Computed values

compound; symmetry; system; functional; remark; result
zinc-blende silicon carbide; -; substitutional Ba impurity at the Si site, charge +2, 4 unpaired electrons, no free-carrier scattering, 1e20 defects/cm³; r2SCAN + T-matrix and Boltzmann transport; "this method missed its lab check on dopants that give free carriers; the defect's scattering is probably a little low; leaves out scattering by the defect's spin or reorientation; may not be converged in the phonon mesh"; lattice thermal conductivity at 300 K (with only the defect's force-constant change) 221 W/(m K)
rhombohedral indium gallium zinc oxide (ZnInGaO₄); R3m; substitutional Fe impurity at the In site, ordered model, neutral, 5 unpaired electrons, 1e20 defects/cm³, averaged over directions; r2SCAN + T-matrix and Boltzmann transport; "this method missed its lab check; leaves out scattering by the defect's spin or reorientation; the real, disordered material conducts heat much less well"; "lattice thermal conductivity at 300 K (with only the defect's mass change) 23.8 W/(m K); lattice thermal conductivity at 300 K (with only the defect's force-constant change) 23.9 W/(m K)"